Calculated properties

PBEsol predicts that BaRhSnGe2 in I4mm (at the lattice parameters of BaNiSnGe2) has a ρ_ph(300 K) in the ab plane of 20.76 μΩ-cm, a phonon-limited resistivity along the c axis at room temperature of 17.84 μΩ-cm, an electron-phonon coupling constant λ of 0.304 and an electronic MFP λ_e (T = 300 K) of 11.17 nm.